Al/Ir-terminated IrAl(110) with one Ir atom 2.3 Å below the surface replaced by H, H sits at the side of the vacancy, whose formation is included by r2SCAN+rVV10 on rescaled rev-vdW-DF2 geometries (remark: the same calculation in rev-vdW-DF2 missed its lab check on pure metals) -> substitution energy (H taken from gaseous ½ H2, Ir returned to solid Ir) 1.71 eV, solute segregation energy (zero at the corresponding site 4.4 Å deep, negative where this site is more stable) -0.35 eV
F occupying the oxygen site in amorphous 1:1:4 In-Ga-Zn oxide, 4-fold O site, pre-defect distances 1.97/1.97 Å to Zn and 2.08/2.48 Å to In by HISS (remark: a learned potential made the glass; not checked against measurements; one site in one model) -> energy of the oxygen vacancy filling reaction with half a molecule of F₂ (defect charge 0 unfilled and +1 filled, Fermi level at the conduction band minimum, negative if favoured) -4.04 eV, energy of the oxygen vacancy filling reaction with half a molecule of F₂ (defect charge +2 unfilled and +1 filled, Fermi level at the conduction band minimum, negative if favoured) -5.02 eV
amorphous In-Ga-Zn oxide (In:Ga:Zn = 3:1:1), Zn atom (bonded to 4 O; 2.82 Å from the defect) at interstitial H (charge +1; as a hydroxyl; nearest metals Zn at 2.5 Å, In at 2.7 Å, Zn at 2.7 Å, In at 2.8 Å and Zn at 2.8 Å) by r2SCAN (remark: not checked against measurements; a learned potential made the glass; without the cell's charged background, about 0.2 eV higher per unit of positive charge; with the core hole its sign may differ) -> ΔEB(Zn 1s, initial state) with respect to the pristine-film Zn average 0.44 eV, ΔEB(Zn 1s, initial state) with respect to the same site in the defect-free cell -0.13 eV
the reaction CH3NH2* → CH2NH2* + H* on Ni-terminated δ-Ni2Si(100) (axes b < a < c) by r2SCAN+rVV10//rev-vdW-DF2 (remark: not checked against measurements) -> ΔE of reaction with adsorbates at infinite separation 0.52 eV
S-for-Al substitution at the coincidence-type interphase boundary between (111)-oriented Al₃Sc and (0001)-oriented Ru, 1 solute per 0.87 nm², 3:13 surface unit cell match, twist angle 16.1°, Ru strain 2.7% and 2.7% by RPBE (remark: not checked against measurements; an idealized interface, with no sites tried inside the Ru; the two sides sheared, so it depends on the coverage) -> segregation energy at the most stable site, relative to a substitutional site in bulk Al₃Sc (negative = favorable segregation) -0.85 eV
SiO2 on Si(001) (model 4), Si atom (bonded to 1 H at 1.46 Å and 3 O at 1.63 to 1.66 Å; 3.8 Å into the amorphous SiO2 from the interface) in a stack by r2SCAN ΔSCF on HSE06 geometries (remark: atoms' shifts narrowly missed their lab check; one small model of the interface; the frozen core made Si's shifts 12% too large in test molecules; includes this model's interface dipole) -> Si 2p binding energy shift relative to the average inside the Si layer 3.43 eV
GaF3(01-12) at its fivefold site, reaction GaI2* + F* → Ga vacancy + GaFI2(g) at a top Ga atom (originally bonded to 5 F), 2.01 nm² cell by r2SCAN+rVV10 (remark: not checked against measurements; a state may be metastable) -> energy change on desorption of the etch product 3.79 eV
CH₃CCH(ads) → CH₃CC(ads) + H(ads) on the Mo(321) surface by harmonic transition-state theory on RPBE//rev-vdW-DF2 -> lg(k_fwd/s⁻¹) at 200 °C 4.8, lg(k_fwd/s⁻¹) at 300 °C 6.3, lg(k_fwd/s⁻¹) at 400 °C 7.3, log10(k_rev/s⁻¹) at 300 °C, per site at unit coverages 3.5, log10 of the reaction probability per gas-surface collision at 300 °C 0.0
the aqueous oxidation of the Si-H bond of Si(SiH3)(PH2)(OH)-H (a cluster model of silicon with phosphorus) by peracetic acid, 3 further explicit waters, etchant at 1 mol/L, multistep oxidation by PBE0-D3(BJ)/SMD//B3LYP-D4 (remark: this method missed its lab check; the change with temperature is unreliable) -> log10 of the per-bond transition state theory rate in s⁻¹ at 80 °C in 1 M etchant -2.7
polar o-Hf₀.₅Zr₀.₅O₂ co-doped on the cation sublattice with La (6.25%) and Ta (6.25%), (001)-oriented film, ε = 0% (biaxial), one Hf₁₄Zr₁₄La₂Ta₂O₆₄ special quasirandom structure, monodomain, x1 along the long cell axis, x3 along P referenced to fluorite by LDA (remark: not checked against measurements) -> elastic constant C11 385 GPa, elastic constant C22 396 GPa, elastic constant C33 371 GPa, elastic constant C23 141 GPa, elastic constant C13 130 GPa, elastic constant C12 163 GPa
wurtzite aluminium nitride (space group P6₃mc, #186), vacancy-assisted diffusion of substitutional arsenic on nitrogen sites, path: the lowest for long-range travel within one plane, charge +1 by DD-r2SCAN (remark: not checked against measurements) -> activation energy for migration 5.24 eV
monoclinic ordered Hf₀.₅Zr₀.₅O₂ (space group Pc, #7), F_{O}–N_{O} complex, ordered phase of the alloy, minimum-energy defect configuration at each q by r2SCAN (remark: not checked against measurements) -> relaxation volume of the defect with charge 0 2.2 Å³, slope of the defect formation energy versus biaxial strain in the (001) plane (tensile positive) for charge state 0 -24 meV/%, strain derivative of the defect formation energy under uniaxial tension along [100], charge state 0 2 meV/%